{"formula": "HgO", "sg": "P3221", "case": "+2% uniaxial strain along [11-20], other dimensions held", "xc": "HSE06+D3", "theoretical smallest direct gap [eV]": 2.865, "energy relative to the unstrained cell [meV/atom]": 0.504, "uniaxial stress, positive in tension [GPa]": 0.736}
{"formula": "Br3 C1 F3 Ge1", "sg": "C2/m, monoclinic", "case": "at the lattice parameters of CCl3F3Ge", "xc": "r2SCAN+D3(BJ)-ATM", "hole mass (harmonic mean over directions) [m_e]": 1.778}